r2SCAN predicts that Ag₂Hg₂SiTeS₄ (P2₁, monoclinic) has a formation energy from the elements of -0.35 eV per atom. vdW-DF3-opt2 predicts that yttrium sesquitelluride (Y₂Te₃) (R3̄m, rhombohedral) has a formation energy from the elements of -1.39 eV per atom. r2SCAN+rVV10 gives CsRbKSnBS₅ (P1̄, triclinic) a formation energy from the elements of -1.07 eV per atom. r2SCAN gives CsTi₂Ir₈Sb₂ (P4/mmm, tetragonal) a formation energy from the elements of -0.57 eV per atom.